First-principles data

InSiTe3 [P-31m], Lu substituting for In, 1 in 6; LDA (remark: doubtful: it includes the strain energy of another functional's geometry); substitution energy: -2.39 eV
Zr6TiC7 [C2/m, No. 12], Sc at the Zr position (Sc_Zr) (site 1 of 3), 1-in-18 replacement; PBEsol; substitution energy: 0.98 eV
Li3LaNb4O12 [Im-3, No. 204], Zr at the Nb position (Zr_Nb), 1-in-8 replacement; vdW-DF-C09 (remark: doubtful: it includes the strain energy of another functional's geometry); substitution energy: -2.08 eV
Mg2AuIn [P4/mmm, No. 123], Pb at the In position (Pb_In), 1-in-8 replacement; BLYP (remark: doubtful: it includes the strain energy of another functional's geometry); substitution energy: 0.23 eV
full-Heusler MnCo2Ge, Fe at the Ge position (Fe_Ge), 1-in-8 replacement; PBEsol; substitution energy: 1.14 eV
keatite (silicon(IV) oxide) [P43212, No. 96], Zn at the Si position (Zn_Si) (site 1 of 2), 1-in-12 replacement; N12; substitution energy: 9.38 eV
potassium vanadium antimonide [P6/mmm, No. 191], Si at the Sb position (Si_Sb) (3-fold site), 1-in-15 replacement; r2SCAN; substitution energy: 0.40 eV
ZnC [P-3m1], B substituting for C, 1 in 18; r2SCAN+D3(BJ); substitution energy: 0.29 eV
Ga3P2As [P3m1, No. 156], Al at the Ga position (Al_Ga) (site 2 of 6), 1-in-24 replacement; HSE06 (remark: doubtful: it includes the strain energy of another functional's geometry); substitution energy: -0.41 eV
Sc2ZnVO6 [P1, No. 1], N at the O position (N_O) (site 3 of 6), 1-in-18 replacement; vdW-DF-C09 (remark: doubtful: it includes the strain energy of another functional's geometry); substitution energy: 3.15 eV
CoPdZn6 [P4/mmm], Pt substituting for Pd, 1 in 4; r2SCAN; substitution energy: -0.57 eV
LaYSiO5 [Pc], Sb substituting for Si (site 1 of 2), 1 in 4; optB86b-vdW (remark: doubtful: it includes the strain energy of another functional's geometry); substitution energy: 6.55 eV
MgCu2In [P63/mmc, No. 194], Au at the Cu position (Au_Cu), 1-in-12 replacement; r2SCAN+rVV10; substitution energy: -0.68 eV
BaZnAl3 [I4mm, No. 107], Sn at the Al position (Sn_Al) (5-fold site), 1-in-15 replacement; r2SCAN+SOC (remark: doubtful: it includes the strain energy of another functional's geometry); substitution energy: -0.45 eV
InGa2N2As [P3m1, No. 156], Pb at the In position (Pb_In) (site 2 of 2), 1-in-8 replacement; mBEEF (remark: doubtful: it includes the strain energy of another functional's geometry); substitution energy: 1.90 eV
Ge11Si [C2, No. 5], As at the Ge position (As_Ge) (site 1 of 6), 1-in-44 replacement; r2SCAN+SOC (remark: doubtful: it includes the strain energy of another functional's geometry); substitution energy: 0.47 eV
MgW2O6 [Pmn21, No. 31], Li at the Mg position (Li_Mg), 1-in-4 replacement; WC (remark: doubtful: it includes the strain energy of another functional's geometry); substitution energy: -0.23 eV
AgCuGa4 [P4/mmm], Pb substituting for Ag, 1 in 4; r2SCAN; substitution energy: 0.68 eV
Ga3Al2P4Sb [Cm, No. 8], Mg at the Al position (Mg_Al) (next to 4 P), 1-in-6 replacement; LDA (remark: doubtful: it includes the strain energy of another functional's geometry); substitution energy: 0.54 eV
monoclinic lanthanum orthovanadate, As at the O position (As_O) (site 1 of 4), 1-in-16 replacement; r2SCAN; substitution energy: 6.35 eV
BaAu3Ga2 [P6/mmm, No. 191], In at the Au position (In_Au), 1-in-18 replacement; HSE06; substitution energy: 0.29 eV
Co2AuSi4 [R-3m, No. 166], Ga at the Si position (Ga_Si) (10-fold site), 1-in-16 replacement; AM05 (remark: doubtful: it includes the strain energy of another functional's geometry); substitution energy: 0.93 eV
ZrS [I41md], Bi substituting for Zr, 1 in 18; r2SCAN; substitution energy: 4.83 eV
SrAgCuSi2 [I-4m2], Pb substituting for Si, 1 in 10; OFR2 (remark: doubtful: it includes the strain energy of another functional's geometry); substitution energy: 0.52 eV